An In atom (neighbours O at 2.10, 2.17, 2.19, 2.21, 2.25 and 2.34 Å; nearest metal Ga at 2.97 Å; 4.35 Å from the defect) at an O vacancy (charge +1; the missing O was bonded to 1 Ga and 2 Zn; nearest metals Ga at 1.7 Å, Zn at 2.1 Å, Zn at 2.4 Å, Ga at 3.2 Å and Ga at 3.4 Å) in InGaZnO₄ with an amorphous structure was studied in LAK on r²SCAN geometries (remark: not checked against measurements; a learned potential made the glass; it may ionize in a larger cell; the isotropic part lacks core polarization; this form is never the stable one in HSE06), where its ¹¹⁵In isotropic hyperfine coupling constant equals 53.0 MHz, its principal hyperfine parameter A_ii of ¹¹⁵In (smallest in magnitude) equals 52.3 MHz, its intermediate-magnitude principal value of the ¹¹⁵In hyperfine tensor equals 52.6 MHz and its principal value of A(¹¹⁵In) with the largest magnitude equals 54.1 MHz.